Calculated properties

* gaseous CCl2Br2, name: dibromodichloromethane: B2GP-PLYP-D3(BJ)//ωB97X-D3(BJ) vertical ionization energy 10.45 eV